First-principles data

crystal & space group & system & method & remark & substitution energy [eV] \\
\hline
shcherbinaite (vanadia) & - & lead-on-vanadium substitution (Pb_V), 1 out of 8 & r2SCAN+rVV10 & - & 7.94 \\
Ge5Si3 & P-4m2 & phosphorus-on-germanium substitution (P_Ge) (site 3 of 3), 1 out of 20 & DFT-LDA & doubtful: it includes the strain energy of another functional's geometry & 0.44 \\
Rb3MgH5 & I4/mcm & Sb substituting for Mg, 1 in 4 & SevenNet-l3i5+D3(BJ) (machine-learned potential) & - & 1.06 \\
AgCN4H4 & P-1 & Hg substituting for Ag, 1 in 4 & r2SCAN+D3(BJ)-ATM & - & 0.93 \\
Sr2TiTaO6 & Fm-3m & rubidium-on-strontium substitution (Rb_Sr), 1 out of 8 & PET-OMAD-S (machine-learned potential) & - & 1.50 \\
TaNbMoRh & F-43m & gold-on-rhodium substitution (Au_Rh), 1 out of 8 & MS-B86bl & doubtful: it includes the strain energy of another functional's geometry & 1.17 \\
anti-ReO3-type sodium nitride & - & phosphorus-on-nitrogen substitution (P_N), 1 out of 8 & PBEsol+D3(BJ) & doubtful: it includes the strain energy of another functional's geometry & -1.39 \\
post-perovskite magnesium metasilicate & - & scandium-on-magnesium substitution (Sc_Mg), 1 out of 6 & DFT-LDA & doubtful: it includes the strain energy of another functional's geometry & 0.75 \\
Ca2NiWO6 & P21/c & Pt substituting for Ni, 1 in 4 & HSE06 hybrid DFT & - & 4.26 \\
Ni6In2N & Fm-3m & germanium-on-indium substitution (Ge_In), 1 out of 8 & HSE06 hybrid DFT & - & 0.01 \\
Au7AgIn2Sn2 & C2/m & germanium-on-tin substitution (Ge_Sn), 1 out of 4 & DFT (PBEsol) & - & 0.58 \\
GaAl3Sb4 & Pm & indium-on-gallium substitution (In_Ga), 1 out of 4 & r2SCAN meta-GGA & - & 0.00 \\